Calculations on ordered In₀.₇₅Ga₀.₂₅P₀.₅As₀.₅ (Amm2) with PBE+SOC (remark: doubtful: the gap is so narrow that the bands may be crossed or inverted) yield a calculated Eg (direct) of 0.082 eV. Calculations on Al₆MoO₁₂ (R3̄) (shear strain of +1.12% between the [112̄0] and [11̄00] directions) with DFT-HSE06 yield a calculated Eg (direct) of 3.761 eV. Calculations on ordered Ba₀.₅Ca₀.₅Hf₀.₅Zr₀.₅O₃ (I4̄) (ε_biax = -1% in the (100) plane) with DFT-PBEsol yield a calculated Eg (direct) of 3.872 eV. With DFT-HSE06, we obtain for InN₆Sc₅ (P3̄m1) a calculated Eg (direct) of 2.365 eV. Calculations on Al3PAs2 (Imm2) (+2% uniaxial strain along [010], other dimensions held) with DFT-PBEsol yield a calculated Eg (direct) of 1.417 eV. With r²SCAN+rVV10, we obtain for cassiterite (tin(IV) oxide) a calculated Eg (direct) of 1.605 eV. As measured, SnO2 (P42/mnm) has a band gap of 3.5 eV (approximate). Calculations on W4S5Se3 (P1) with PBE+D3(BJ) yield a calculated Eg (direct) of 1.141 eV. With DFT (LDA), we obtain for a nanosheet of F₂I₂SnSr a calculated Eg (direct) of 2.417 eV.